formula, space group, case, functional, remark, result
tetragonal ruthenia, P42/mnm, "B_i diffusion, highest saddle on the three-dimensional diffusion path, nearest neighbours of B: 4 O, host Ru displaced from lattice positions", r2SCAN meta-GGA, "run without spin, though r2SCAN would give the crystal moments", partial charge on boron from Bader analysis 2.34 e; V_Bader(B) 1.5 Å³
hydrogen interstitial (H_i) in a-Al-Sn-Zn-O with Al:Sn:Zn = 1:2:4, -, -, HSE06 hybrid DFT, a learned potential made the glass; probably too shallow; leaves out levels buried in the valence band, "site-to-site standard deviation of the filled Kohn-Sham H level, q = -1 0.31 eV"
MgSiO3 in the amorphous state, -, "reaction Mg-O + NH3 → Mg-NH2 + H-O of one molecule with one Mg-O bond, at a typical 2.09 Å Mg–O bond (attacked Mg with CN = 5 to O, leaving O bound to 1 Si + 3 Mg, angles 91°, 95° and 104° to the bond), at the saddle point", r2SCAN+rVV10, a learned potential made the glass; other bonds change too; a higher saddle may lie on the way, distance between the attacked Mg and the leaving O 2.84 angstrom; interatomic distance from the attacked Mg center to the N of the reacting molecule 2.74 angstrom; distance between the N of the molecule and the transferred H 1.05 angstrom; r(leaving O···transferred H) 1.50 angstrom
zircon (ZrSiO4), -, "nitrogen–vacancy defect pair (N_O–V_O), charge +2, spin 1/2, about Cs symmetry, nucleus: O with 1 Si at 1.63 Å and 2 Zr at 2.10 to 2.37 Å, 2.94 Å from the atom with the most spin, mean of 2 alike", DD-PBE0 on HSE06 geometries, -, isotropic part of the ¹⁷O hyperfine tensor -4.75 MHz; uniaxial hyperfine constant b of the oxygen-17 nucleus (A∥ = a + 2b) -2.43 MHz; nuclear quadrupole coupling constant of ¹⁷O -2.79 MHz; local spin population from Voronoi analysis 0.013 electrons
amorphous InGaZnO4 with 6.9 OH/nm², -, "band of the skeletal bend at Ga bonded to five O (mixed with the bend of OH bonded to Ga and In; Ga-O stretch of O bonded to two Ga and Zn; one mode per cell) at the reacting site after the step O-GaMe2* + H2O → O-GaMe(OH)* + CH4 (earlier: GaMe3 binds at O-H and loses Me as CH4), slab model with a cell area of 1.2 nm²", DFT (PBEsol), "not checked against measurements; one small patch, and a learned potential made the glass; the product may have lower forms", IR band intensity per simulation cell (electric field along the surface normal) 47 km/mol
Ru migration in bulk Cu, -, -, RPBE+D4, the same calculation in r2SCAN missed its lab check, substitutional ruthenium energy relative to the most stable ruthenium state there 0.00 eV; ΔE(Ru_Cu–V_Cu) vs. the lowest-energy Ru configuration there 1.68 eV
elementary step *Hf(NH2)Cl → *Hf(HCl)(NH) on the Hf/N-terminated (100) surface of HfN, -, -, RPBE//rev-vdW-DF2, this method puts whole depositions too far uphill, energy of reaction with all species adsorbed separately 3.26 eV
amorphous In-Ga-Zn oxide (In:Ga:Zn = 1:3:2), -, "Zn atom (neighbours O at 1.91, 2.01, 2.07 and 2.08 Å; nearest metal Ga at 3.08 Å; 2.51 Å from the defect) at interstitial H (charge +1; as a hydroxyl; nearest metals Zn at 2.5 Å, Zn at 2.5 Å, In at 2.6 Å, In at 2.7 Å and In at 2.8 Å)", r2SCAN meta-GGA, "not checked against measurements; a learned potential made the glass; without the cell's charged background, about 0.2 eV higher per unit of positive charge; with the core hole its sign may differ", "initial-state Zn 1s core-level shift (CLS) from the mean Zn binding energy in the defect-free film 0.39 eV; ΔE_B(Zn 1s, initial state) with respect to the same site in the defect-free cell 0.53 eV"
Ru interstitial in a-As2Se3, -, "defect charge -1, energetically preferred site of each cell, arithmetic mean over cells", r2SCAN meta-GGA, this method missed its lab check; a learned potential made the glass; the guest binds to a flaw of the glass in some cells, separation of the ruthenium atom from its closest neighbor 2.42 angstrom
hafnon (hafnium(IV) silicate), -, "phosphorus–vacancy defect pair (P_Si–V_Hf), lowest-energy structure taken separately for each charge", HSE06 hybrid DFT, not checked against measurements, "shift of the defect formation energy on -1.5% hydrostatic volume change, q = -3, Fermi level pinned at the valence band maximum 164 meV; shift of the defect formation energy on +1.5% hydrostatic volume change, q = -3, Fermi level pinned at the valence band maximum -211 meV; strain-induced shift in formation energy under -2% in-plane biaxial strain on (001), q = -3, E_F = E_VBM 154 meV; strain-induced shift in formation energy under +2% in-plane biaxial strain on (001), q = -3, E_F = E_VBM -447 meV; change in defect formation energy at -1% strain under uniaxial stress along [100] for charge state -3, most favorable orientation, Fermi level at the VBM 29 meV; change in defect formation energy at +1% strain under uniaxial stress along [100] for charge state -3, most favorable orientation, Fermi level at the VBM -117 meV"
"In_P close to the Al2O3–InP(001) interface, InP In-terminated", -, "7.8 Å into the InP from interface 2, the lower cation-terminated (001) face of InP against Al2O3, at a site bonded to 4 In", TASK, one site in one model; one charge is only metastable; includes a wider rearrangement of the stack; its depth differs with its charge; the same calculation in HSE06 missed its lab check, (+4/+2) charge transition level above the VBM of InP -0.10 eV
Ge vacancy with added 3 H near the interface of pseudomorphic Si0.5Ge0.5 on Si(001), -, "depth in Si0.5Ge0.5 = 3.5 Å, relative to interface 1", HSE06 hybrid DFT, one site in one model; not checked against measurements, "energy required to remove 3 H as free atoms, with the charge staying at -1 8.22 eV; binding energy relative to 3 atomic H (positive if bound), Fermi level at the center of the Si0.5Ge0.5 bandgap 8.22 eV; binding energy of 3 H atoms with respect to free atoms, positive for bound, Fermi level at the Si0.5Ge0.5 conduction-band edge 7.90 eV"
CHCHO adsorbed on Ir(100), -, -, RPBE//rev-vdW-DF2, the same calculation in rev-vdW-DF2 missed its lab check, E_f [CH4(g)/H2O(g)/H2(g) reference] 2.69 eV
α-cristobalite SiO2(101) with 4.9 F atoms per nm², -, "ligand transfer F* + SiHCl(CH3)2 → H* + SiFCl(CH3)2, which hands H to a top Si atom (originally bonded to 3 O and 1 F), in-plane supercell area: 1.63 nm2", transition-state theory on ωB97M-V//r2SCAN+rVV10, r2SCAN+rVV10 missed its lab check on barriers, "log10 r (r in s⁻¹ per free site) from the gas phase at 1 Torr, 150 °C -17.5; log10 r (r in s⁻¹ per free site) from the gas phase at 1 Torr, 250 °C -14.1; log10 r (r in s⁻¹ per free site) from the gas phase at 1 Torr, 350 °C -11.7; log10 k_ads→TS (s⁻¹) at 150 °C, adsorbed state as reactant -10.4; log10 k_ads→TS (s⁻¹) at 250 °C, adsorbed state as reactant -6.2; log10 k_ads→TS (s⁻¹) at 350 °C, adsorbed state as reactant -3.4"
hexagonal lanthanum sesquioxide, -, "cobalt at the lanthanum position (Co_La), charge +1, spin 5/2, about C3v symmetry, nucleus: La with 7 O at 2.36 to 2.67 Å, 3.99 Å from the atom with the most spin, mean of 6 alike", DD-PBE0 on HSE06 geometries, hardly checked against measurements for such a metal; the isotropic part lacks core polarization, ¹³⁹La isotropic hyperfine coupling constant 3.17 MHz; lanthanum-139 axial hyperfine parameter b (with A∥ = a + 2b) 0.90 MHz
W(110)/m-HfO2(010)/W(110) stack with 5.6 extra O atoms per nm², -, "Si on Hf's site (2.0 Å into the monoclinic HfO2(010) from the electrode's outer plane; nearest its centre are Si at 0.0 Å, O at 1.6 Å and O at 1.7 Å) in a stack", PBEsol on r2SCAN geometries, atoms' shifts narrowly missed their lab check; one small model of the interface; includes a wider rearrangement of the stack, defect-induced initial-state O 1s CLS of a single atom at 3.0 Å from the centre of the defect -0.70 eV; defect-induced initial-state Hf 4f CLS of a single atom at 3.1 Å from the centre of the defect 0.08 eV; defect-induced initial-state O 1s CLS of a single atom at 3.1 Å from the centre of the defect -0.66 eV; defect-induced initial-state O 1s CLS of a single atom at 3.2 Å from the centre of the defect 0.04 eV; defect-induced initial-state W 4f CLS of a single atom at 3.4 Å from the centre of the defect 0.04 eV; defect-induced initial-state O 1s CLS of a single atom at 3.5 Å from the centre of the defect 0.39 eV
the fourth transition state in the aqueous cleavage of the Al-P bond of Al(OH)2(H2O)-PH2 (a cluster model of AlP) by H3PO4, -, "3 further explicit waters, etchant at 1 mol/L, a path on which the metal first binds the new group; at this point: Al-P breaks", ωB97M-V/SMD//B3LYP-D4, -, Wiberg bond index of the Al–P bond to the leaving group 0.26; IAO-derived charge of the aluminum center 1.42 e; IAO atomic charge on the departing P atom 0.15 e
ClF3(ads) on freestanding ML-WS2, -, "undissociated, 0.72 molecules/nm²", rev-vdW-DF2//r2SCAN+rVV10, not checked against measurements, adsorption energy (negative if bound) -0.39 eV
monoclinic diarsenic triselenide, C2/m, "rhenium at the arsenic position (Re_As), Wyckoff position 4i, 6-fold coordinated by Se, average bond length 2.68 Å", r2SCAN+rVV10 with HSE06 band edges, "spin-orbit coupling matters here, and is left out; less sure for a partly filled d or f shell; a charge may not be stable; this method missed its lab check", (+1/+2) double donor level above the valence band 0.21 eV; (+1/+2) double donor level below the conduction band 0.85 eV
cubic diamond (carbon), -, "oxygen–tin defect pair (O_C–Sn_C), charge +1, spin 1/2, about Cs symmetry, nucleus: C with 3 C at 1.49 to 1.51 Å, with the most spin", HSE06 hybrid DFT, -, carbon-13 contact hyperfine coupling 128 MHz; axial component b of the carbon-13 hyperfine tensor (A∥ = a + 2b) 73.1 MHz; local spin population from Voronoi analysis 0.631 electrons; s contribution to the site's PAW-sphere spin magnetisation 0.031 electrons; p-orbital spin population in the atom's PAW sphere 0.399 electrons
a free-standing (010) film of 6 cation layers cut from polar orthorhombic (Pca21) ZrO2, -, "polar axis c, with 4 H2O taken up on each face per 27 Å² cell", one-shot HSE06 on r2SCAN+rVV10 orbitals and geometries, not checked against measurements, E_rel w.r.t. monoclinic P21/c bulk and H2O(g) at 0 K -118.3 meV per cation
Hf, P63/mmc, Pd migration by the interstitial mechanism, PBEsol on r2SCAN geometries, not checked against measurements; activation energies built on it missed their lab check, barrier to migration parallel to the (001) plane 0.03 eV; E_m (3D) 0.09 eV
cubic carborundum, F-43m, "Li interstitial at the C-core 90° Shockley partial dislocation, Burgers vector 1/6⟨112⟩, line along ⟨110⟩, glide plane (111), core structure: glide set, with the double-period reconstruction, one defect per 12.3 Å of line", r2SCAN meta-GGA, this method missed its lab check in Si, binding energy to the dislocation in charge state +1 (positive = attractive) 0.88 eV
hydrogen-terminated InN(0001) surface, -, "reaction NH3(g) + H* → NH2* + H2(g) (exchange with a surface group; the molecule's H atom bonds to the surface group's H atom, and the rest of the molecule stays on the surface) at a surface In atom, 75% H coverage of the top-layer atoms, lateral cell area 1.30 nm²", ωB97M-V//r2SCAN+rVV10, not checked against measurements; a higher saddle may lie on the way; the barrier may be largely the molecule's release from another site; the saddle covers only a later part of the step; the saddle may be that of another motion, activation barrier from the adsorbed state 1.49 eV; transition-state energy relative to the separated reactants -0.21 eV